DFT results

- amorphous InGaZnO$_4$ with a low mass density of 4.75 g cm⁻³, O atom (bonded to 1 In and 2 Ga at 1.84 to 2.28 Å), non-defective cell, melt-quench realization 2: r2SCAN with semicore states (remark: such values missed their lab check; a learned potential made the glass) quadrupole coupling C_Q of ¹⁷O 4.50 MHz